DFT results

## dissociation of adsorbed O$_3$ into adsorbed O$_2$ and O on CH$_2$CHCHCH$_2$-precovered Ru(0001) (2.0 CH$_2$CHCHCH$_2$ per nm²), 1.02 nm² cell
optB88-vdW//rev-vdW-DF2 results
remark: the same calculation in rev-vdW-DF2 missed its lab check on clean surfaces' barriers; an adsorbed state may be short-lived; no saddle, as the path falls straight to the products; a reactant or product has no intact minimum; further bonds break past the saddle
energy of the highest point on the proposed reaction path with respect to the isolated adsorbed products: 2.91 eV